SnSiS₄ (I4̄) was studied in r²SCAN+rVV10, where its ΔEf equals -0.60 eV per atom.
SnNa₂Ge₂O₇ (C2/c) was studied in DFT (r2SCAN), where its computed bandgap energy equals 3.13 eV.
Within DFT (r2SCAN), RhNiMn₂ (P4/mmm) is found to have a largest atomic magnetic moment of 3.77 μ_B, a spontaneous magnetization of 1.99 T, a magnitude of the spin polarization at the Fermi level of 71 % and an energy advantage of parallel spin alignment over the best alternative arrangement of 21 meV per magnetic atom.
FeKS₂ (C2/c) was studied in hybrid DFT (HSE06), where its largest atomic magnetic moment equals 3.62 μ_B and its spontaneous magnetization equals 0.00 T. Experiment gives it an ordered moment of 2.43 μB (for Fe, moment 13 deg from chain axis).
CoO (C222₁) was studied in r²SCAN+U, where its density ρ equals 6.42 g/cm3 and its energy relative to competing phases equals 34 meV atom⁻¹. When CoO (CoO(I), NaCl structure, Fm-3m) is measured, the density is 6.4 g/cm³.
NaSe (Amm2) was studied in hybrid DFT (HSE06), where its computed bandgap energy equals 0.83 eV.
CoNa₃O₃ (P1̄) was studied in PBEsol+DMFT at 600 K, paramagnetic, where its maximum instantaneous local moment along a single axis (DMFT) equals 3.67 μ_B, its DMFT long-time local moment along one axis in the paramagnetic state, maximum over sites equals 3.6 μ_B and its paramagnetic DFT+DMFT gap equals 2.2 eV.
Ta₂B₂Sb (P4/mbm) was studied in DFT (PBE), where its ΔEf equals 0.13 eV per atom.
Sr3TeS2 (P-3m1) was studied in DD-r²SCANH with spin-orbit coupling, where its DD-r2SCANH minimum direct gap minus fundamental gap equals 0.84 eV.
PbRbCl₃ (P6₃) was studied in hybrid DFT (HSE06), where its computed bandgap energy equals 5.03 eV.
RbBBrF3 (C2/m) was studied in r²SCAN+rVV10, where its ΔEf equals -2.71 eV per atom.
Within a learned potential, on a structure that the potential relaxed and DFT didn't, ScLa₂As₂ (P4/mbm) is found to have an equilibrium volume V0 from ML force field relaxation only (no DFT relaxation) of 25.46 Å³ per atom, an energy of formation ΔEf from a machine-learned interatomic potential at the geometry optimized with that potential rather than DFT of -1.331 eV per atom and a ML-potential decomposition energy (negative if stable, structure relaxed by the potential and not by DFT) of 77 meV atom⁻¹.
Within hybrid DFT (HSE06), CsKPt (Pnma) is found to have a computed direct gap Eg^dir of 2.25 eV.
Tc₂BaAs₂ (I4/mmm) was studied in r²SCAN+rVV10, where its density ρ equals 7.41 g/cm3, its energy relative to competing phases equals 79 meV atom⁻¹, its cohesive energy per atom equals 4.96 eV per atom and its D(EF) equals 0.53 per eV per atom.
V₂O₃ (Ibca) was studied in r²SCAN+U, where its density ρ equals 4.78 g/cm3 and its energy relative to competing phases equals -45 meV atom⁻¹. As measured, V2O3 (corundum, R-3c) has a density of 4.87 g/cm³ (given as specific gravity).
Within r²SCAN+U, TcMnO₃ (R32) is found to have a largest atomic magnetic moment of 4.09 μ_B, a spontaneous magnetization of 0.00 T and an energy advantage of parallel spin alignment over the best alternative arrangement of -187 meV per magnetic atom.
Within DFT (r2SCAN), ScCr(BO3)2 (R-3) is found to have a magnetization M of 0.30 Bohr magnetons per atom.
Within DFT (PBEsol), CrB-type YSi (compare: elements) is found to have a GGA-PBEsol atomic volume of 21.07 Å³ per atom and an energy of formation ΔEf (GGA-PBEsol) of -0.930 eV per atom. Experiment gives YSi (Cmcm) a formation enthalpy of -135 kJ/mol (298 K).
Ti₅NiN₃ (P4/mmm) was studied in DFT (r2SCAN), where its volume per atom equals 11.3 Å³ per atom.
Within hybrid DFT (HSE06), PdTl₂Cl₄F₂ (I4/mmm) is found to have a computed bandgap energy of 1.29 eV.
Within hybrid DFT (HSE06), rhombohedral FeF₃ (R3̄c) is found to have a computed direct gap Eg^dir of 5.54 eV and a density ρ of 3.36 g/cm3. Measurements on it find a density of 3.52 g/cm³ (D0_12).
Ga₄Ir₂Mn (R3̄m) was studied in DFT (r2SCAN), where its ΔEf equals -0.50 eV per atom.
Within DFT (r2SCAN), PbSiO₃ (R3̄) is found to have a ΔEf of -2.35 eV per atom. Experiment gives PbSiO3 (α) a formation enthalpy of -2.3778 eV/atom (298 K).
Bi₂Sr₂O₅ (Pnma) was studied in DFT (r2SCAN), where its magnetization M equals 0.00 Bohr magnetons per atom.